Computed values

When MoO₂(C₂H₅)Cl(a) → MoO₂Cl(a) + C₂H₅(a) on the molybdenum (110) surface is calculated with r²SCAN+rVV10//rev-vdW-DF2 (remark: this method puts whole depositions too far uphill), the reaction energy for separately adsorbed reactants and products is -0.38 eV.
When the reaction CCHCH2CCCH2CH2CO* → CCHCHCCCH2CH2CO* + H* on Ru(0001) is calculated with r²SCAN+rVV10//rev-vdW-DF2 (remark: not checked against measurements), the reaction energy for separately adsorbed reactants and products is -0.31 eV.